When cubic PtAl2In6O8 (Fm-3m) is calculated with SevenNet-l3i5 (machine-learned potential), the mean atomic volume is 15.1 Å3/atom.